Computed values

[RPBE] Ti diffusion along the coincidence interface of Ir(111) with Si-terminated 3C-SiC(111), matched at 4:3 surface cells, rotated by 30°, SiC strained by 1.9% and 1.9% (remark: the same calculation in r2SCAN missed its lab check; an idealized interface): activation energy including any defect formation (along [-101]) = 3.81 eV, activation energy including any defect formation (along [1-21]) = 3.81 eV, activation energy in the easiest direction minus the bulk's = -0.34 eV, activation energy in the easiest direction minus the bulk's, plus the segregation energy = -0.52 eV
[HSE06 hybrid DFT] wurtzite gallium nitride in #186, complex formed by N-site S and H at an interstitial site, net spin moment: 0 μB for charge +2, 1 μB for charge +1 (remark: one charge is never the lowest (negative U); the pair isn't bound at some charges; from an extrapolated curve; such values missed their lab check): relaxation energy (charge +1, from the geometry of charge +2) = 0.85 eV, Huang Rhys factor (charge +1, from the geometry of charge +2) = 22
[rev-vdW-DF2//r²SCAN+rVV10] CuCl (110), reaction Cu(N2H4)* + N2H4(g) → Cu(N2H4)2* at a top Cu atom (originally bonded to 3 Cl), 1.60 nm² slab cell (remark: not checked against measurements; the whole slab distorted, so it may not be the real surface): reaction energy of the ligand's uptake = -1.19 eV
[harmonic transition-state theory on rev-vdW-DF2] reaction Ir(C2H4)2(Cp)* → Ir(C2H4)2* + (Cp)* on Ir(211) precovered with 7.7 NH per nm², slab cell with a surface area of 1.82 nm² (remark: this method missed its lab check on clean surfaces' barriers; may be too fast, as any rise to the separated fragments isn't counted): log10 of the reaction probability per collision from the gas (300 °C, if the layer doesn't block it) = -0.2